{"formula": "Pt12Te15I", "sg": "R3m", "xc": "HISS", "density of electronic states g(E) within roughly 0.4 eV on either side of the Fermi level [states/eV per atom]": 0.259}
{"formula": "1T-titanium disulphide", "case": "Ce on the Ti site, site fraction 1/9", "xc": "r²SCAN+D3(BJ)", "substitution energy [eV]": -0.26}
{"formula": "Ba3Sr", "sg": "P-6m2", "case": "(11-20) surface, 4.3 Å film", "xc": "DFT (r2SCAN)", "density of electronic states g(E) within roughly 0.2 eV on either side of the Fermi level [states/eV per atom]": 2.191}
{"formula": "La6NbO12", "sg": "R-3", "case": "Sr on the La site, site fraction 1/12", "xc": "hybrid DFT (HSE06)", "remark": "doubtful: it includes the strain energy of another functional's geometry", "substitution energy [eV]": 4.96}